DFT results

Calculations on As substituting for Te (site 4 of 5) in Ge6STe5 [P1] (1 in 10) with PET-MAD-S 1.6 (machine-learned potential) (remark: doubtful) yield a ΔE_sub of 0.43 eV.

Calculations on a neutral In vacancy (site 5 of 7) in In7AlPAs7 [Pmm2] (32-atom cell) with PBEsol yield an average outward displacement of the defect's nearest neighbors of -0.290 Å and a maximum host-atom displacement Δr_max of 0.321 Å.

With PBEsol+D3(BJ), we obtain for the (010) surface plane of BaSiTe3 [P-1] (7.7 Å film) a valence band maximum below the vacuum level of 4.99 eV.

With PET-OMAD-S (machine-learned potential), we obtain for CaCu2Al [P63/mmc] a lowest zone-center optical phonon frequency (negative if imaginary) of 52.97 cm^-1.

With vdW-DF2, we obtain for the (0001) surface plane of ZrTi6Ge4 [R-3m] (21.1 Å film) an average DOS within approximately ±0.2 eV of the Fermi level of 1.122 states/eV per atom.

Calculations on a Nb-for-Sn substitution (NbSn) in NaCl-type tin(II) telluride (1 in 16) with PBEsol yield a calculated highest occupied to lowest unoccupied eigenvalue gap of 0.000 eV.

With HSE06, we obtain for the (100) surface of V4Mo5 [I4/mmm] (9.1 Å film) a workfunction of 3.61 eV.

Calculations on a neutral vacant Pt site (VPt) in MoRhPt [I4mm] (27-atom cell, from the pure elements) with r2SCAN yield a ΔEf of 2.65 eV.

With HISS, we obtain for HfZr5AlAs2 [Amm2] a volume of 20.0 A^3/atom.

Calculations on the (11-20) surface plane of ScAgGe [P-6m2] (8.6 Å film) with PBEsol yield a workfunction of 4.30 eV.

With HISS+SOC, we obtain for the (11-20) surface of In3GaAs4 [P3m1] (8.4 Å film) an electron affinity of 3.71 eV.

Calculations on Pb substituting for Al (site 5 of 8) in Al8As7Sb [Cm] (1 in 16) with PBEsol (remark: doubtful: it relaxed to a cell whose proportions differ from the given one's by over 8%) yield a net spin magnetization integrated over the cell of 0.316 Bohr magnetons and a largest atomic spin magnetic moment of 0.034 Bohr magnetons.

Calculations on a Ge-for-Sb substitution (GeSb) in AuSnSb [F-43m] (1 in 8) with HSE12s yield an average DOS within approximately ±0.4 eV of the Fermi level of 0.353 states/eV per atom.

With HSE06+D3(BJ), we obtain for a Ge-for-S substitution (GeS) in orthorhombic silicon disulfide [Ibam] (1 in 24) a ΔE_sub of 3.01 eV.

Calculations on SrIr2Si2 [P4/nmm] with r2SCAN yield an a-axis length of 4.169 Å, a c-axis lattice parameter of 10.14 Å, a crystal density of 9.960 g/cc, a nearest-neighbor distance averaged over all atoms of 2.586 Å and a shortest interatomic distance of 2.426 Å.

With SCAN+rVV10, we obtain for the (11-20) surface plane of KN3 (potassium azide) [R-3m] (8.3 Å film) a valence band maximum below the vacuum level of 5.08 eV.

With r2SCAN, we obtain for the (110) surface plane of MgZr2Au3 [P4/mmm] (8.7 Å film) a workfunction of 3.89 eV.

Calculations on the (10-10) surface plane of ZrPo [P63/mmc] (9.8 Å film) with BEEF-vdW yield a workfunction of 3.88 eV.

With AM05, we obtain for HfZrCr4 [F-43m] an average DOS within approximately ±0.4 eV of the Fermi level of 0.799 states/eV per atom.

Calculations on a Pt-for-Si substitution (PtSi) (site 3 of 3) in β′-Mg9Si5 (1 in 10) with r2SCAN yield a ΔE_sub of -1.28 eV.

With r2SCAN+SOC, we obtain for the (110) surface plane of FrCuAs [C2/m] (11.9 Å film) (remark: doubtful: it includes the strain energy of another functional's geometry) an E_surf of 0.59 J/m².

With PBEsol, we obtain for the (10-10) surface plane of Sc3CoIn [P63/mmc] (17.7 Å film) a workfunction of 3.42 eV.

With MS-PBEl, we obtain for InGa2P2Sb [Cm] (remark: doubtful: it includes the strain energy of another functional's geometry) an enthalpy of mixing ΔH_mix from the Cm end members Ga3P2Sb and In3P2Sb of 17.79 meV per atom.

Calculations on the (010) surface of Si2CGe [C2/m] (7.0 Å film) with PBEsol yield an E_surf of 0.85 J/m².